Simulation summary

NiTa2Ge [P21/m, monoclinic] by r²SCAN => resistivity–mean free path product along the worst axis 17.6 ×10⁻¹⁶ Ω m²
InSc2S [R-3m, rhombohedral] by r²SCAN => resistivity–mean free path product along the worst axis 23.5 ×10⁻¹⁶ Ω m²
FeMgO3 [Pnma, orthorhombic] by r2SCAN+U => resistivity–mean free path product along the worst axis 43.2 ×10⁻¹⁶ Ω m², degree of spin polarization of the current 100 %
Cu2Mo3Se4 [P-1] by r²SCAN => resistivity–mean free path product along the worst axis 138 ×10⁻¹⁶ Ω m²